Computed values

We ran r2SCAN on zirconium substituting for tungsten (site 2 of 2) in monoclinic tungstic oxide (P2₁/c, monoclinic) (1 in every 8 substituted) and found that its lattice parameter along the a axis is 7.739 Å, its cell parameter along the b axis is 7.680 Å, its cell parameter along the c axis is 10.93 Å and its average bond length at the dopant site (6 nearest neighbors) is 2.057 Å.
We ran PBEsol+D4 on Ba₃SiO₅ (tribarium silicate) (P4̄3m, cubic) (remark: doubtful) and found that its direction-averaged hole mass mh (harmonic mean) is 0.961 m_0.
When Zn substituting for Ga in KGaSb4 (Pnma) (1 in 8) is calculated with r2SCAN, the substitution energy E_sub is 0.73 eV.
We ran HSE06 on MgGa₁₂(001) (Im3̄, cubic) (film thickness 3.9 Å) and found that its work function Φ is 4.23 eV.
We ran r2SCAN on germanium substituting for gallium (6-fold site) in KGa₃ (F222, orthorhombic) (1 in every 18 substituted) and found that its substitution energy E_sub is 0.82 eV.
When ZrTiN(001) (C2/m, monoclinic) (film thickness 4.9 Å) is calculated with r2SCAN (remark: doubtful: the average over energy may be far from the value at the Fermi level itself, and can even change the other way), the DOS within ~0.2 eV of EF is 1.000 states/eV per atom.
We ran MEAM (force field) on body-centered cubic vanadium(0001) (film thickness 10.6 Å) and found that its surface energy σ is 2.72 J/m2. When V (bcc, Im-3m) is measured, the mean surface energy is 2.5 J/m².
When FeCo₄Ni₂(112̄0) (R3m, rhombohedral) (film thickness 4.9 Å) is calculated with PBEsol, the net magnetization is 1.59 Bohr magnetons per atom.